First-principles data

## bare Mo(110) versus amorphous Si3N4 with 4.3 NH2 and 4.3 NH per nm², initial uptake of bis(acetylacetonato)dioxomolybdenum after the inhibitor aniline (100 Pa; a full layer wherever it stays), precursor at 10 Pa
transition-state theory on r2SCAN+rVV10 (no better than guessing on published processes) results
remark: this method missed its lab check on sticking probabilities; first steps on ideal surfaces, not a film's selectivity; one patch of a glass that a learned potential made; the slab has a lower form; this approach missed its lab check on selectivity; uptake on Mo(110) is rough; uptake on Si3N4 may be too low
log10 of the relative uptake rate on Mo(110) versus Si3N4 at 150 °C: -3.8
log10 of the relative uptake rate on Mo(110) versus Si3N4 at 250 °C: -3.7

## (2×1)-reconstructed Si0.5Ge0.5(100) with each dimer atom capped by one H, reaction Si-H* + Si2H6 → Si-SiH2(SiH3)* + H2, 1.22 nm² supercell, gas pressure 10 Pa
transition-state theory on optB88-vdW//r2SCAN+rVV10 results
remark: r2SCAN+rVV10 missed its lab check on sticking probabilities; one random arrangement of the alloy; other bonds change too; with estimated vibrations
log10 of the site-normalised net rate (s⁻¹) at 150 °C, parallel reactions not considered: -18.4
log10 of the site-normalised net rate (s⁻¹) at 250 °C, parallel reactions not considered: -14.7
log10 of the site-normalised net rate (s⁻¹) at 350 °C, parallel reactions not considered: -12.1
log10 of the site-normalised net rate (s⁻¹) at 450 °C, parallel reactions not considered: -10.3

## bond scission in adsorbed SiH2I2 yielding SiH2I* + I* on the Si/Ti-terminated (131) plane of the C54 polymorph of TiSi2 (Miller indices for a < b < c)
r2SCAN+rVV10//rev-vdW-DF2 results
remark: not checked against measurements; an adsorbate has partly split
reaction energy for separately adsorbed reactants and products: -1.14 eV

## the aqueous cleavage of the B-O bond of B(OH)2-OSi(OH)3 (a cluster model of borosilicate glass) by HF2⁻, 3 further explicit waters, etchant at 1 mol/L, associative path
ωB97M-V/C-PCM//B3LYP-D4 results
remark: this method missed its lab check; the change with temperature is unreliable; a lower path may exist
log10 of the Eyring rate constant per bond (s⁻¹) at 80 °C and 1 M etchant: 6.0

## silicon (100) surface in the 2×1 reconstruction with one fluorine atom bonded to each dimer atom, C atom (in C2H6In; bonded to 3 H and In; one of 2 alike) of reacted InMe3 (split into C2H6FIn (with F from the slab, with no bond to the surface) and CH3 (on Si)), 0.85 nm⁻² coverage
r2SCAN+rVV10 results
remark: other products may be lower
C–H bond length: 1.09 Å
C–In bond length: 2.12 Å
vertical distance above the highest heavy atom of the adsorbate-free surface: 1.3 Å

## GaAs (F-43m) with Se replacing 1.56% of the As atoms (3.4×10²⁰ cm⁻³), neutral dopants in a periodic supercell, undoped r2SCAN lattice parameters, without SOC
TASK on r2SCAN geometries results
remark: not checked against measurements
energy shift of the top of the valence band on doping, with the cores of the host atoms lined up: -0.034 eV
VBM spectral weight: 99 %
selenium character of the valence band edge: 0.6 %
doping-induced conduction band edge shift (aligned at the host cores): -0.070 eV
retained spectral weight at the conduction band minimum (CBM): 93 %
Se character of the CBM: 1.7 %

## dissociation of adsorbed SiCl3N(CH3)2 to adsorbed N(CH3)2 and SiCl3 on Si-terminated TiSi(210) (lattice constants b < c < a)
rev-vdW-DF2 results
remark: this method missed its lab check; only an estimate, as no saddle converged
forward activation barrier from the adsorbed reactant: 0.90 eV
transition-state level on the energy profile, with the gas-phase reactant as zero: 0.02 eV

## decomposition of surface-bound HCOOH to surface-bound CHOH and O on Ru(0001) with 5.9 coadsorbed CO per nm², cell cross-section 1.02 nm^2
harmonic transition-state theory on r2SCAN+rVV10//rev-vdW-DF2 results
remark: the same calculation in rev-vdW-DF2 missed its lab check on clean surfaces' barriers; any barrier to entering the layer is left out
log10 of the reactive sticking probability at 300 °C, assuming no blocking by the layer: -2.9

## gas-phase dissociative electron attachment e⁻ + (SiH2O)3 → H5O3Si3⁻ (SMILES O1[SiH]O[SiH2]O[SiH2]1) + H, parent molecule: cyclotrisiloxane
CCSD(T)//ωB97X-D3(BJ) results
remark: not checked against measurements
thermodynamic threshold energy at 0 K: 2.31 eV

## shorted ferroelectric capacitor of (001)-oriented ZrO2 (space group Pca2_1) with NiO2-terminated LaNiO3(001) electrodes, 8 cation planes thick, cubic perovskite LaNiO3 strained to fit the film, abrupt single-domain model, polarization counted from cubic fluorite, at the interface that the polarization points toward
r2SCAN+rVV10 results
remark: not checked against measurements; the electrode is strained by up to 5.7%; an electrode reconstructed
2D density of Zr(film)···Ni(electrode) close contacts: 22.5 per nm²
d_min(Zr_film–Ni_electrode): 2.90 Å
average contact length d_avg from zirconium in the film to nickel in the electrode: 3.10 Å
2D density of Zr(film)···La(electrode) close contacts: 7.5 per nm²
d_min(Zr_film–La_electrode): 4.07 Å
average contact length d_avg from zirconium in the film to lanthanum in the electrode: 4.08 Å

## amorphous In-Ga-Zn oxide (In:Ga:Zn = 2:1:1), O atom (bonded to 2 In and 1 Ga; 3.85 Å from the defect) at an O vacancy holding one H (charge -1; as H on metal; the missing O was bonded to 1 In, 1 Ga and 1 Zn; nearest metals In at 2.2 Å, In at 2.6 Å, Ga at 3.3 Å, Zn at 3.6 Å and Ga at 3.8 Å)
r2SCAN meta-GGA results
remark: such values missed their lab check; a learned potential made the glass; it may ionize in a larger cell; metals trap two of the electrons, and in HSE06 such forms are almost never as stable as charge +1; includes a lasting rearrangement of the glass
¹⁷O NMR quadrupolar coupling parameter C_Q: 4.85 MHz
quadrupole asymmetry parameter η: 0.52

## amorphous InGaZnO_x (In/Ga/Zn molar ratio 3/1/1), O atom (bonded to 1 In, 2 Ga and 1 Zn; 3.68 Å from the defect) at an O vacancy holding one H (charge -1; as H on metal; the missing O was bonded to 2 In and 1 Zn; nearest metals In at 1.6 Å, In at 2.1 Å, In at 2.2 Å, Zn at 2.6 Å and Zn at 3.1 Å)
r2SCAN meta-GGA results
remark: such values missed their lab check; a learned potential made the glass; it may ionize in a larger cell; metals trap two of the electrons, and in HSE06 such forms are almost never as stable as charge +1
¹⁷O NMR quadrupolar coupling parameter C_Q: -2.50 MHz
quadrupole asymmetry parameter η: 0.41

## HfO2 [Pca21], Al on Hf's site next to F on O's site, in its lowest form at each charge
r2SCAN meta-GGA results
remark: not checked against measurements
V_rel (q = 0): -1.8 Å³
biaxial strain coefficient of the formation energy, (001) plane, tensile strain positive, charge state q = 0: 39 meV/%
strain derivative of the defect formation energy under uniaxial tension along [100], charge state 0: -25 meV/%

## unsupported 6-cation-layer (011) slab cleaved from ferroelectric o-Hf0.5Zr0.5O2 (Pca21), polarization along the c axis, alternating Hf/Zr layers, bare surfaces
one-shot HSE06 on r2SCAN+rVV10 orbitals and geometries results
remark: this method missed its lab check; it may have no barrier to the lower form; only metastable; the k-mesh can miss a band edge
ionization energy from the bulk VBM at the positive polar surface: 7.30 eV
IE from the bulk valence band edge (P⁻ face): 7.98 eV

## amorphous Si3N4 with 4.3 NH2 and 4.3 NH per nm², C atom (bonded to 2 H, C and Ga; one of 3 alike) of intact adsorbed GaEt3, coverage 0.86 per nm²
HSE06 ΔSCF on r2SCAN+rVV10 geometries results
remark: not checked against measurements; one small patch, and a learned potential made the glass; the surface is metastable, as it has a lower form
core-level C 1s binding-energy shift (relative to C bonded to 2 H, C and Ga in gaseous GaEt3): -2.17 eV

## surface reaction C2H5_ads → CH3CH_ads + H_ads on single-crystal Ir(211)
rev-vdW-DF2 results
remark: not checked against measurements
reaction energy for separately adsorbed reactants and products: -0.52 eV

## bare (110)-oriented tungsten surface, Cl atom (in Cl4Ta; bonded to Ta, and to W of the surface; one of 3 alike) of reacted TaCl5 (split into Cl4Ta (on W) and Cl (on W)), 0.88 nm⁻² coverage
PBEsol ΔSCF on r2SCAN+rVV10 geometries results
remark: its lab check passed, but had no case like this; other products may be lower
Fermi-referenced Cl 2p3/2 XPS binding energy calibrated to a single measured peak: 199.01 eV

## Cd-doped polar orthorhombic HfO2 (Pca2₁) with Cd on 9.38% of cation sites and charge-compensating vacancies on 4.69% of O sites, zero pressure, one Hf29Cd3O61 SQS
r2SCAN meta-GGA results
remark: not checked against measurements
unit-cell edge length a: 5.231 Å
lattice constant b: 5.053 Å
c-axis length: 5.094 Å

## SiO2 on Si(001), added O atom (bonded to 1 H at 1.05 Å and 1 Si at 1.57 Å with an angle of 119°; 2.8 Å into the amorphous SiO2 from the interface) at a Si dangling bond (backed by three O) with added O (charge -1; 3.0 Å into the amorphous SiO2 from the interface) in a stack
HSE06 hybrid DFT results
remark: one small model of the interface; a bond of the stack has broken
IAO atomic charge of oxygen in the electronic ground state: -0.89 e

## reaction of Si(OH)3-NHSi(OH)3 (SiN cluster model) with liquid water to break the Si-N bond, associative mechanism, in pure water, 3 extra water molecules treated explicitly
ωB97M-V/SMD//B3LYP-D4 results
remark: this method missed its lab check
E_el(product complex) − E_el(separated reactants): -89.3 kJ mol⁻¹

## reaction Hf(N(CH3)2)2N* + H* → Hf(N(CH3)2)N* + HN(CH3)2* on Hf/N-terminated HfN(100)
rev-vdW-DF2 results
remark: the program warned about an electronic state; the saddle is only one stage's, and another may be higher; a much lower path may exist; DFT didn't follow the whole path
Hf–N distance in the transition state, breaking bond: 2.55 Å
length of the forming N-H bond in the transition state: 1.41 Å
rigid-slab imaginary frequency at the first-order saddle point, given as a positive number: 1417 cm⁻¹
q_ads(TS), net Bader charge: -0.59 e
ZPVE correction to the forward barrier height: 0.03 eV

## unsupported 3-cation-layer (101) slab cleaved from ferroelectric o-ZrO2 (Pca21), polar axis: c, adsorbates: none, face labels: as-cut polarization
r2SCAN on r2SCAN+rVV10 geometries results
remark: not checked against measurements
polymorph energy of the bulk from which the slab was cut, measured from the monoclinic (P21/c) bulk: 50.0 meV per cation

## bare (111)-oriented rhodium surface, O atom (in C4H10AlO; bonded to C and Al, and to Rh of the surface) of reacted AlMe2(OiPr) (split into C4H10AlO (on Rh) and CH3 (on Rh)), 1.01 nm⁻² coverage
r2SCAN+rVV10 results
remark: other products may be lower
O–C bond length: 1.43 Å
O–Al bond length: 1.78 Å
distance from adsorbate O to the bonded surface Rh atom: 2.15 Å
vertical distance above the highest heavy atom of the adsorbate-free surface: 2.2 Å

## HfO2/Ge(001) stack, interface 1, the upper (001) face of Ge against HfO2
HSE06 hybrid DFT results
remark: one small model of the interface; this method missed its lab check
VBO, Ge relative to a-HfO2, E_v(Ge) − E_v(a-HfO2): 1.89 eV
conduction band offset (CBO) of amorphous HfO2 relative to Ge, positive if the amorphous HfO2 CBM is higher: 3.00 eV